First-principles data

When Hf0.5Zr0.5O2 (Pbcn, SG 60) with titanium at 6.25% of cation sites (on a (001) polar-phase template at 0% epitaxial strain, in its own energetically favored orientation, one Hf15Zr15Ti2O64 quasirandom configuration) is calculated with r²SCAN (remark: not checked against measurements), the shortest pseudocubic lattice parameter is 5.031 angstrom, the median of the three pseudocubic lattice parameters is 5.265 angstrom and the largest of the three pseudocubic cell lengths is 5.614 angstrom.
We ran ωB97M-V//r2SCAN+rVV10 on the reaction O-H* + Ru(chd)(CO)3 → O-Ru(CO)3(chd·H)* (Ru(chd)(CO)3 = tricarbonyl(1,3-cyclohexadiene)ruthenium) on SiOCH model surface of methylated a-SiO2 (2.8 Si-CH3/nm², 1.4 OH/nm²) (lateral cell area: 1.45 nm²) (remark: r2SCAN+rVV10 missed its lab check on barriers; one patch of a glass that a learned potential made; the slab may have a lower form) and found that its activation energy Ea referenced to the adsorbed state is 1.26 eV and its ETS − E(separated reactants) is 0.56 eV.
When a freestanding 2.92 nm thick membrane with (110) surface orientation, made of W (Im-3m) (at 300 K, for charge transport in the [001] direction in a slab of 13 atomic planes) is calculated with RPBE on rescaled r2SCAN geometries (remark: not checked against measurements), the width-normalized ballistic conductance at ΔEF = -0.2 eV is 35.1 G₀/nm, the width-normalized ballistic conductance at ΔEF = -0.1 eV is 35.2 G₀/nm, the width-normalized ballistic conductance at ΔEF = +0.1 eV is 40.4 G₀/nm and the width-normalized ballistic conductance at ΔEF = +0.2 eV is 43.8 G₀/nm.
We ran r2SCAN-D4/SMD//B3LYP-D4 on the oxidation of the Ge-Ge bond in the SiGe cluster model Ge(GeH3)(SiH3)(OH)-GeH3 by aqueous H2O2 (1 M etchant, +3 explicit H2O, multi-step oxidation) (remark: this method missed its lab check; ωB97M-V's barriers for Ge and SiGe are far above those from measured etch rates) and found that its activation free energy at 25 °C (largest rise from the reactants or any earlier minimum) is 104.0 kJ mol⁻¹ and its log10 of the reaction rate per bond in 1/s from the Eyring equation at 25 °C with 1 M etchant is -5.4.
We ran r²SCAN on an O atom (bonded to 2 In, 1 Ga and 1 Zn; to 2 In and 1 Ga without the defect; 3.23 Å from the defect) at interstitial H (charge -1; as a hydroxyl; nearest metals Zn at 2.4 Å, In at 2.7 Å, Ga at 2.7 Å, Zn at 2.7 Å and In at 2.8 Å) in non-crystalline In–Ga–Zn oxide with [In]:[Ga]:[Zn] = 1:3:2 (remark: not checked against measurements; a learned potential made the glass; metals trap two of the electrons, and in HSE06 such forms are almost never as stable as charge +1; includes a lasting rearrangement of the glass; without the cell's charged background, about 0.2 eV higher per unit of positive charge; with the core hole its sign may differ) and found that its initial-state ΔBE(O 1s) vs. the O mean in the defect-free film is -0.17 eV and its initial-state chemical shift of the O 1s XPS binding energy from the same atom's defect-free value is -0.36 eV.
We ran r2SCAN-D4//ωB97X-D3(BJ) on the separation of gas-phase Sc(SH) into neutral Sc and SH fragments (remark: not checked against measurements; a ground state's spin is unsure) and found that its bond strength (BDE, 0 K) is 3.60 eV.
We ran ωB97M-V//r2SCAN+rVV10 on the reaction SiH2(g) + H* → SiH3* (insertion in a surface bond) at a surface Si atom on hydrogen-covered silicon (001)-2×1 surface with its in-plane lattice parameter changed by −1.5% (2.29 nm² slab cell) (remark: not checked against measurements; a structure isn't fully relaxed) and found that its ΔE_rxn from the separated reactants to the product is -2.68 eV.
When oxygen vacancy (V_O) in amorphous indium gallium oxide with In:Ga = 1:5 (Δμ = 0 relative to ½O2, EF = CBM, sample 7 with 180 atoms) is calculated with DD-PBE0 (remark: a learned potential made the glass; not checked against measurements), the min. E_f over sites (charge state +2) is 3.94 eV and the min. E_f over sites (charge state 0) is 2.99 eV.
When the etch step CH2F2(g) → CH2F (on 1 O) + F (on 1 Al) (CH2F2 breaking its C-F bond) on bare α-Al2O3(0001) (1.37 nm² cell) is calculated with transition-state theory on RPBE//r2SCAN+rVV10 (remark: not checked against measurements), the log10 of the rate of passage through the TS in s⁻¹ per free site from the gas-phase reactant at 1 Torr and 250 °C is -4.3, the log10 of the rate of passage through the TS in s⁻¹ per free site from the gas-phase reactant at 1 Torr and 600 °C is -2.0, the log10 k (k in s⁻¹, reaction from the adsorbed state, 25 °C) is -1.4, the log10 k (k in s⁻¹, reaction from the adsorbed state, 250 °C) is 4.3 and the log10 k (k in s⁻¹, reaction from the adsorbed state, 600 °C) is 7.4.
We ran r²SCAN on wurtzite GaN with Gd on 33.3% of the cation sites ((0001) film at +3% biaxial strain, one quasi-random Ga32Gd16N48 cell) (remark: not checked against measurements) and found that its unit-cell parameter a is 3.515 angstrom and its c-axis lattice parameter is 5.214 angstrom.
We ran r2SCAN+rVV10 on Pca2_1 HfO2 with 12.5 cat.% Y clustered on adjacent cation sites and compensating V_O on 3.12% of O sites (at zero stress, Hf28Y4O62 supercell without domain walls, tensor axes: 1 long axis, 3 along P (P = 0 in fluorite)) and found that its clamped-ion C33 is 444 GPa.
When the reaction Ni(acac)2(g) + 4 SiH2I2(g) → NiSi2(s) + 2 CH3C(O)CHCCH2(g) + 2 SiI2(g) + H2(g) + 2 H2O(g) + 4 HI(g) (acac: acetylacetonate) is calculated with ωB97M(2) with measured sublimation enthalpies and rev-vdW-DF2's formation energy of the solid (remark: the same calculation in ωB97M-V missed its lab check), the ΔHr at 298 K is 7.79 eV.
We ran ωB97X-D3(BJ) on gaseous IrCp2⁻ (singlet, anion of: bis(cyclopentadienyl)iridium) and found that its minimum center–ligand bond length r(Ir–C) is 1.995 angstrom, its longest centre–ligand distance r_max(Ir–C) is 2.994 angstrom and its ∠Cp–Ir–Cp is 165 degrees.
When Cu at the (10-13)[1-210] symmetric tilt grain boundary in hcp Ru (substituting on the most open Ru site, one solute atom per 0.67 nm²) is calculated with r²SCAN (remark: this method missed its lab check), the segregation energy relative to a substitutional site in bulk Ru (negative = favorable segregation) is -0.28 eV.
When interstitial hydrogen in amorphous indium gallium zinc oxide (In:Ga:Zn = 2:1:2) (simulation cell of 161 atoms, sample ID 6) is calculated with r²SCAN (remark: a learned potential made the glass; the activation energy is too high, to judge by measurements), the minimax barrier for long-range diffusion starting at the lowest-energy site, charge state +1 is 1.41 eV.
When Mg on Ti's site in anatase TiO2 (I41/amd) (charge -1, spin 1/2, about C2v symmetry, nucleus: Mg with 6 O at 2.01 to 2.18 Å, part of the defect, 2.18 Å from the atom with the most spin) is calculated with r2SCAN on HSE06 geometries (remark: this charge is never the stable one; the isotropic part lacks core polarization), the A_iso(²⁵Mg) is 1.47 MHz and the anisotropic ²⁵Mg hyperfine coupling constant b (A∥ = a + 2b) is -0.22 MHz.